DFT results

[transition-state theory on r2SCAN+rVV10] methyl-terminated amorphous SiO2 with residual OH (2.8 Si-CH3 and 1.4 OH per nm²), a model of SiOCH, reaction O-H* + Ru(tmm)(CO)3 → O-Ru(CO)3(tmm·H)* (Ru(tmm)(CO)3 = tricarbonyl(trimethylenemethane)ruthenium) at a full inhibitor layer of (dimethylamino)dimethyl(octyl)silane (bound by SiMe2(nOct)(NMe2) + H* → SiC10H23* + C2H7N; 0.7 per nm²), 1.45 nm² slab cell, gas phase at 10 Pa (remark: not checked against measurements; one patch of a glass that a learned potential made; the slab may have a lower form; with estimated vibrations): log10 of the pre-exponential factor for the reaction from the adsorbed state in s⁻¹ at 250 °C = 13.1, log10 of the rate constant from the adsorbed state in s⁻¹ at 250 °C = -11.9